Formula	Space group	System	Method	Remark	Result
NbPd2	Immm	-	r2SCAN meta-GGA	-	unit-cell edge length a 2.8291 Å; b 3.928 Å; c-axis length 8.4125 Å
Ag interstitial in a-SiO$_{2}$	-	charge state q = 0, lowest-energy site per supercell, averaged over supercells	PBEsol on r2SCAN geometries	not checked against measurements; a learned potential made the glass	heat of solution relative to bulk Ag 2.96 eV; E$_{sol}$ (ref. free Ag atom) -0.13 eV
self-trapped holes (a peroxide at charge +2) in amorphous In-Ga-Zn oxide (In:Ga:Zn = 1:1:2)	-	on atoms within a few Å of an O site at the top of the valence band, originally bonded to Zn at 1.93 Å, In at 2.13 Å, Zn at 2.15 Å, In at 2.45 Å	r2SCAN meta-GGA	a learned potential made the glass; not checked against measurements, and a related check on crystals missed; one site in one model; includes a lasting rearrangement of the glass; the holes would rather be in the valence band	charge-state transition level (0/2+) under the CBM 1.78 eV; charge-state transition level (0/2+) referenced to the VBM -0.41 eV
amorphous Ga-Zn oxide (Ga:Zn = 5:1)	-	H atom (neighbours Zn at 1.83 Å (which has 4 O); nearest O at 2.27 and 2.40 Å) with the most spin in its sphere at interstitial H (charge 0; as H on metal; nearest metals Zn at 1.8 Å, Zn at 2.3 Å, Ga at 2.5 Å, Ga at 2.9 Å and Ga at 3.1 Å)	r2SCAN meta-GGA	a learned potential made the glass; this form is never the stable one in HSE06	s contribution to the local spin moment in the PAW sphere 0.303 electrons
a-Si$_{3}$N$_{4}$ with an areal density of 4.3 per nm² for NH$_{2}$ and 4.3 per nm² for NH	-	reaction N-H* + MoO2Cl2 → N-MoO2Cl* + HCl at a full inhibitor layer of HCOOH (bound by HCOOH + NH2* → CHO2* + NH3; 4.3 per nm²), 1.16 nm² surface unit cell	r2SCAN+rVV10	not checked against measurements; its edge-sharing tetrahedra may be unusually reactive; one patch of a glass that a learned potential made; the slab has a lower form	reaction energy from the separated reactants to the adsorbed products -0.57 eV
SOCl$_{2}$ adsorbed on hydroxylated m-HfO$_{2}$($\bar{1}$11), 2.3 terminal + 2.3 bridging OH nm⁻²	-	molecular adsorption, coverage 0.76 nm⁻²	r2SCAN+rVV10	partly dissociated, with a bond stretched by over 18%; at best metastable, as a reacted form is lower in r2SCAN+rVV10	Q$_{Bader}$(adsorbate), net -0.14 e; VL shift upon adsorption 0.55 eV
heavily boron-doped silicon (Fd-3m, 3.12% of sites substituted, 1.5×10²¹ cm⁻³)	-	periodically doped with neutral impurities, r2SCAN cell parameters from before doping, excluding SOC	r2SCAN meta-GGA	not checked against measurements	M$_{rms}$·V$_{cell}$ for dopant scattering of holes (q = 0.82 Å⁻¹, states 0.32 eV from E$_{v}$) 4 eV Å³
amorphous In-Ga oxide (In:Ga = 3:1)	-	O atom (bonded to 3 In; 3.83 Å from the defect) at interstitial H (charge -1; as H on metal; nearest metals In at 1.8 Å, In at 2.0 Å, Ga at 2.4 Å, In at 2.9 Å and In at 3.5 Å)	LAK on r2SCAN geometries	such values missed their lab check; a learned potential made the glass; usually not the lowest form at this charge; includes a lasting rearrangement of the glass	NQCC C_Q for ¹⁷O 5.75 MHz